DFT results

We ran DFT (PBE) on Mg₇SeTe₆ in R-3m, rhombohedral (+2.4% isotropic strain within the (0001) plane) and found that its mean electron effective mass is 0.22 electron masses.